Calculated properties

We ran PBEsol on CdHg2Zn2S5 (R3m) and found that its calculated widest gap near the Fermi level is 0.271 eV and its calculated gap between filled and empty levels is 0.271 eV. When the Mn2Pt5Zn (100) surface (Pbam) (film thickness 5.4 Å) is calculated with HSE06, the calculated band gap is 0.00 eV. When the (110) surface of GaGe2Sb (I-42d) (10.4 Å film) is calculated with PBEsol, the density of states within about 0.2 eV of the Fermi level is 0.167 states/eV per atom. We ran PBEsol on a (001) slab of PdNi (≈9-Å-thick layer, film plane {311} in the underlying cubic frame, outermost Pd exchanged for Pt) and found that its work function is 5.51 eV. When antimony incorporated on the molybdenum sublattice in WC-type molybdenum mononitride (P-6m2) (12.5% Sb substitution) is calculated with mTASK, the density of states within about 0.4 eV of the Fermi level is 0.438 states/eV per atom. When the Na2TlPS4 (100) surface (I-42m) (film thickness 10.6 Å) is calculated with r2SCAN, the calculated smallest direct gap is 2.822 eV. When Sr2Ga3 (Cmcm) is calculated with LDA, the density of states within about 0.2 eV of the Fermi level is 0.548 states/eV per atom. When the NaLuSe2 (11-20) surface (R-3m) (film thickness 10.0 Å) is calculated with HSE06, the calculated band gap is 2.63 eV.